Within hybrid DFT (HSE06), a magnesium–vacancy defect pair (Mg_C–V_C) in cubic diamond (carbon) (charge -1, spin 3/2, about C2h symmetry, nucleus: C with 4 C at 1.53 to 1.55 Å, 2.41 Å from the atom with the most spin, mean of 4 alike, the lower in isotropic coupling's size of 2 such) (remark: the ground state is unsure) is found to have an isotropic ¹³C hyperfine coupling a of 6.58 MHz, an axial ¹³C hyperfine coupling b (A∥ = a + 2b) of 1.22 MHz, a net spin on the atom (in its Voronoi cell) of 0.025 electrons, a net s spin on the atom (in its PAW sphere) of 0.003 electrons and a net p spin on the atom (in its PAW sphere) of 0.017 electrons.
Within DD-PBE0 on HSE06 geometries, C on Si's site next to Si on C's site in 4H-SiC (P63mc) (4H polytype, charge +1, spin 1/2, on the hexagonal site of C and the quasi-cubic site of Si, about Cs symmetry, nucleus: C with 4 Si at 1.85 to 1.90 Å, 3.2 Å from the atom with the most spin, mean of 2 alike) is found to have an isotropic ¹³C hyperfine coupling a of 4.16 MHz, an axial ¹³C hyperfine coupling b (A∥ = a + 2b) of 3.05 MHz and a net spin on the atom (in its Voronoi cell) of 0.026 electrons.